DFT results

TaV2O6 (space group P42/mnm) / r2SCAN / magnetic moment per atom: 0.33 μB per atom
orthorhombic InGa2O3N (space group Ima2) / HSE06 / magnetic moment per atom: 0.00 μB per atom
monoclinic Sc2Zr2GeS8 (space group C2/m) / r2SCAN / magnetic moment per atom: 0.00 μB per atom
hexagonal Nb12InSi4C6Bi (space group P-6) / r2SCAN / magnetic moment per atom: 0.00 μB per atom
hexagonal ZnHf3N2 (space group P63/mmc) / r2SCAN / magnetic moment per atom: 0.00 μB per atom
triclinic MgBeAl2Si2N6 (space group P1) / r2SCAN / magnetic moment per atom: 0.00 μB per atom
La6Mg5Be7P6N24 (space group P1) / HSE06 / magnetic moment per atom: 0.00 μB per atom
triclinic NbSe2Br2 (space group P-1) / r2SCAN+rVV10 / magnetic moment per atom: 0.00 μB per atom
orthorhombic Cd(HF)F2·H2O (space group Cmc21) / HSE06+D3 / magnetic moment per atom: 0.00 μB per atom
ZnNiSi2O6 (space group C2/c) / r2SCAN+U / magnetic moment per atom: 0.00 μB per atom
tetragonal In2GaBAs4 (space group I-4) / HSE06 / magnetic moment per atom: 0.00 μB per atom
La5Sn3Se (space group P63/mcm) / LDA / magnetic moment per atom: 0.00 μB per atom